DFT results

A palladium substitutional in diamond (carbon) (charge -1, spin 3/2, about Td symmetry, nucleus: C with 4 C at 1.54 Å, 4.62 Å from the atom with the most spin, mean of 4 alike) was studied in DD-PBE0 on HSE06 geometries, where its A_iso(¹³C) equals 1.76 MHz, its dipolar ¹³C hyperfine coupling constant T (A∥ = a_iso + 2T) equals 0.12 MHz and its N↑ − N↓ in the atom's Voronoi cell equals 0.002 electrons.